monoclinic B2Nb2S7O [Cm] by MACE-MPA-0 (machine-learned potential) → formation energy -0.73 eV per atom
hexagonal Nb3Te4 [P63/m] by PW91 (remark: doubtful: it includes the strain energy of another functional's geometry) → formation energy -0.41 eV per atom
MnP-type PdSi [Pnma] by DFT-PBEsol → formation energy -0.62 eV per atom [measured: formation enthalpy = -57.7 kJ/mol (298 K)]
monoclinic InGaAl2O6 [Cm] by MACE-MPA-0 (machine-learned potential) → formation energy -2.46 eV per atom
orthorhombic SrPbLa4O8 [Amm2] by MACE-MPA-0 (machine-learned potential) → formation energy -3.06 eV per atom
monoclinic Zn2CdHg3S3Te3 [Cm] by PET-OMat-S (machine-learned potential) → formation energy -0.33 eV per atom
orthorhombic In3GaAlP5 [Imm2] by SevenNet-0 (machine-learned potential) → formation energy -0.33 eV per atom
orthorhombic Hf3CoRu2B3 [Amm2] by DFT-r2SCAN (remark: doubtful: it includes the strain energy of another functional's geometry) → formation energy -0.76 eV per atom
PtPdGe2 [Pmn21] by AM05 (remark: doubtful: it includes the strain energy of another functional's geometry) → formation energy -0.47 eV per atom
spinel Cu2GeO4 [I41/amd] by SevenNet-0 (machine-learned potential) → formation energy -0.99 eV per atom
MnNiTe2 [R3m] by MACE-MPA-0 (machine-learned potential) (remark: doubtful: it includes the strain energy of another functional's geometry) → formation energy -0.19 eV per atom
rhombohedral In5As4Sb [R3m] by DFT-r2SCAN → formation energy -0.35 eV per atom